BiW2S4Cl3 [P312]
functional: DFT-r2SCAN
volume: 24 Å³/atom

HgSc2HfS6 [No. 12]
functional: G0W0 with the Wannier-Mott model (from r²SCAN)
remark: with the binding by the Wannier-Mott model
calculated optical gap by G0W0 and the Bethe-Salpeter equation: 2.66 eV
energy of the lowest direct exciton by G0W0 and the Bethe-Salpeter equation: 2.67 eV

ZrTi2C3 [No. 164]
functional: DFT-r2SCAN
shear modulus: 178 GPa
Young's modulus: 431 GPa

Ta4GeC3 [P63/mmc]
functional: DFT-r2SCAN
density: 13.70 g/cm³
cohesive energy: 7.92 eV/atom
states at Fermi level: 0.407 per eV per atom